Computed values

crystal & case & functional & remark & result \\
\hline
hexagonal wurtzite Al$_{0.75}$Y$_{0.25}$N(0001) slab between the Nb-terminated (111) surfaces of two NbN electrodes shorted together & rock-salt NbN strained to fit a film 8 cation layers thick, ordered alloy with the less common cation in zigzag chains, sharp interfaces, single domain, polarized away from the interface in question & r2SCAN+rVV10 & not checked against measurements; the electrode is strained by up to 7.4%; an electrode reconstructed & number of contacts from film N to electrode Nb, normalized by interface area 10.7 per nm²; shortest contact distance between film N and electrode Nb atoms 2.02 Å; mean contact distance d(N_film–Nb_electrode) 2.09 Å; number of contacts from film Al to electrode Nb, normalized by interface area 24.2 per nm²; shortest contact distance between film Al and electrode Nb atoms 3.03 Å; mean contact distance d(Al_film–Nb_electrode) 3.24 Å \\
hexagonal wurtzite GaN(0001) slab between the N-terminated (111) surfaces of two NbN electrodes shorted together & 8 cation planes thick, rock-salt NbN strained to fit the film, abrupt single-domain model, at the interface that the polarization points away from & r2SCAN+rVV10 & not checked against measurements & number of contacts from film N to electrode Nb, normalized by interface area 11.4 per nm²; shortest contact distance between film N and electrode Nb atoms 2.25 Å; mean contact distance d(N_film–Nb_electrode) 2.25 Å; number of contacts from film Ga to electrode Nb, normalized by interface area 34.2 per nm²; shortest contact distance between film Ga and electrode Nb atoms 3.42 Å; mean contact distance d(Ga_film–Nb_electrode) 3.42 Å \\